r2SCAN+SOC run on Sn₃Si₄ (space group No. 12), neutral Sn(Si) defect (site 4 of 4), 42-atom supercell, Si-rich conditions (remark: doubtful: it includes the strain energy of another functional's geometry) finished: formation enthalpy = -0.8 eV
DFT (PBEsol) run on Ba₂RuIrGa₆ (space group No. 225), Ni(Ru) defect, substituted fraction x = 1/4 (remark: doubtful) finished: substitutional energy = 0.5 eV
HISS run on LiBaBi (space group P4/nmm), (100) surface, 14.9 Å film finished: electron affinity = 1.8 eV
r2SCAN meta-GGA run on HfV₂O₇ (space group No. 205), H(O) defect (next to 2 V), substituted fraction x = 1/28 finished: theoretical width of the largest electronic gap close to E_F = 2.581 eV, theoretical energy gap between occupied and unoccupied states = 0.306 eV
DFT-LDA run on LaAg₂Zn, (112̄0) slab, around 11 Å in thickness, indices relative to the ordered structure's axes, outermost Ag exchanged for Au finished: DOS near E_F (about ±0.2 eV) = 0.733 states/eV per atom
PET-OMat-S (machine-learned potential) run on SrNiGa₃(100) surface (space group No. 107), 4.3 Å thick finished: surface energy = 0.8 J/m²
DFT (PBEsol) run on Cs₃Cl₂Br(101̄0) surface (space group No. 164), 8.6 Å thick finished: electron affinity = 1.6 eV
PBEsol+SOC run on UCoP₂ (space group No. 129) (remark: doubtful) finished: DOS near E_F (about ±0.2 eV) = 1.754 states/eV per atom, highest spin moment of any atom = 0.646 Bohr magnetons, maximum absolute local orbital moment = 0.755 Bohr magnetons